First-principles data

Compound, Space group, Method, Remark, ω_max(Γ) [1/cm]
Pt2 S5 Se1 Zr1, #8, rVV10, without LO-TO splitting, 349